Calculations on Sr₃CoNb₂O₉ in #12 with r2SCAN+U shifted to the HSE06 gap yield a nc(589 nm) of 2.20, a RI at 589 nm (vibration direction 15° from b) of 2.22 and a n(589 nm) at 15° from the a axis of 2.22. With r2SCAN, we obtain for SrTiNiP₂ in #119 an interband contribution to ε2 at 3 eV of 9.9 and an interband contribution to ε2 at 5 eV of 8.9. With r2SCAN, we obtain for RhGaAl₄ in #141 a Rh 4d PDOS at EF (states/eV/Rh atom) of 0.21, a Ga 4s PDOS at EF (states/eV/Ga atom) of 0.023, a Ga 4p PDOS at EF (states/eV/Ga atom) of 0.30 and an Al 3p PDOS at EF (states/eV/Al atom) of 0.25. Calculations on BiFe₂InO₆ in #146 with r2SCAN+U shifted to the HSE06 gap yield an ordinary-ray index of refraction at a wavelength of 589 nm of 2.57 and a nc(589 nm) of 2.44. With r2SCAN, we obtain for Pd₃Cu₂Zn in #123 a DOS at EF of 0.21 per eV per atom. With r2SCAN, we obtain for Hf₃TaRu₂ in #123 a Hf 5d PDOS at EF (states/eV/Hf atom) of 0.58, a Ta 5d PDOS at EF (states/eV/Ta atom) of 0.98 and a Ru 4d PDOS at EF (states/eV/Ru atom) of 0.23. Calculations on LaScAl in #129 with r2SCAN yield a cell volume per atom of 26.6 Å^3/atom. Calculations on Y2Ir3Si4 in Cmce with r2SCAN yield a mean Bader atomic volume of yttrium of 13.9 Å3, a mean Bader atomic volume of iridium of 21.6 Å3 and a mean Bader atomic volume of silicon of 13.4 Å3. Calculations on CeHf7O16 in P-1 with r2SCAN shifted to the HSE06 gap yield a photon energy at which the direct absorption coefficient reaches 1 μm⁻¹ of 4.00 eV, a calculated absorption onset relative to the band gap of 0.17 eV, a photon energy at which the direct absorption coefficient reaches 10 μm⁻¹ of 4.45 eV, an α_dir(589 nm) of 0.00 per μm and a limiting efficiency of a 0.5-micrometre-thick solar cell based on the direct absorption spectrum of 0.0 %. Calculations on La₃IrAl₃Ge₂ in #189 with r2SCAN yield a calculated band-gap energy (incl. SOC) of 0.00 eV. With r2SCAN+rVV10, we obtain for BiPtTe in #31 a σ_abs/V for a small spherical nanoparticle in water at λ = 400–700 nm of 13 μm²/μm³ and a σ_abs/V for a small spherical nanoparticle in water at λ = 700–1350 nm of 5.4 μm²/μm³. With r2SCAN+rVV10, we obtain for Rb₂K₂BeP₂ in #166 an effective mass of holes in the a–b plane of 2.6 m0 and a mh* along c of 2.8 m0. Calculations on Y₅Sc₃As₈ in #166 with r2SCAN yield a bulk modulus B of 84 GPa. With r2SCAN, we obtain for CaNbVO₆ in #163 an absolute value of eQV_zz/h at the niobium nucleus of 22.6 MHz, a highest zero-field quadrupole resonance frequency of the Nb nuclei of 3.77 MHz, an electric field gradient Vzz at V of -0.82 ×10²¹ V/m², an electric field gradient asymmetry η at the vanadium nucleus of 0.00, an absolute value of eQV_zz/h at the vanadium nucleus of 1.04 MHz and a highest zero-field quadrupole resonance frequency of the V nuclei of 0.222 MHz. With r2SCAN, we obtain for CsMgPdF₅ in #74 an electron effective mass of 3.40 m0. Calculations on Co₂CuSnGe in #51 with r2SCAN yield a total spin magnetic moment with spin-orbit coupling of 1.09 μB per formula unit. With r2SCAN, we obtain for La₃Ni in #62 a modulus of rigidity of 11.9 GPa, an elastic modulus of 30.8 GPa, a ν of 0.29, a density of 6.47 g/cm3, a modulus of hydrostatic compression of 23.3 GPa and a universal elastic anisotropy index of 0.72. Calculations on Ti7Ga3 in C2/m with r2SCAN yield a bulk modulus B of 110 GPa. With r2SCAN, we obtain for La4InSi3 in Pmm2 (remark: metallic, and in good metals electrons carry most of the heat) a bulk-to-shear modulus ratio of 1.64, a longitudinal wave velocity of 4.52 km/s, a S-wave velocity VS of 2.62 km/s, a vm of 2.91 km/s, a characteristic Debye temperature Θ of 286 K and a minimum lattice thermal conductivity of 0.59 W/mK. With r2SCAN, we obtain for NaAuUS₃ in #63 a mh* along c of 18 m0 and an effective hole mass parallel to a of 22 m0. With r2SCAN+rVV10, we obtain for Ca(O₂)₂ in #10 a cell volume per atom of 13.3 Å^3/atom. With r2SCAN+U+rVV10, we obtain for Tl₆MnBr₈ in #225 a mean Bader atomic volume of thallium of 33.0 Å3, a mean Bader atomic volume of manganese of 12.7 Å3 and a mean Bader atomic volume of bromine of 37.5 Å3. With r2SCAN, we obtain for Li₄Au₂CdGe in #115 an Au–Ge nearest-neighbor distance of 2.65 Å, a Li–Au nearest-neighbor distance of 2.65 Å, a NN Li–Li separation of 2.68 Å and a Li–Cd nearest-neighbor distance of 2.80 Å. Calculations on Cu₂HgI₂Cl₂ in #3 with r2SCAN+rVV10 yield a hole mass 5° off the bc-plane normal of 1.6 m0, a m*h,b of 2.8 m0 and an effective mass of holes at 5° to the c-axis of 5.0 m0.